Calculated properties

crystal, symmetry, case, theory, remark, result
hexagonal Ta2AlC, P6_3/mmc, La dopant on a Ta site, DFT (r2SCAN), -, "La site moment, m(La) 0 Bohr magnetons; defect relaxation volume 17.2 Å3; shortest La-C interatomic distance 2.49 Å; shortest La-Al interatomic distance 2.92 Å; shortest La-Ta interatomic distance 3.16 Å"
rhombohedral ZnInGaO4, R3m, "P dopant on an O site, ordered model, O site coordinated by 3 Ga and 1 Zn, charge state -1", HSE06 (partly with r2SCAN force constants) + T-matrix, "not checked against measurements; the defect's scattering is probably a little low; a charged defect's resonance can depend on the cell's size; the real, disordered material conducts heat much less well", "lowest resonant phonon-scattering frequency, sharp or broad, from the scattering phase shifts 1.8 THz"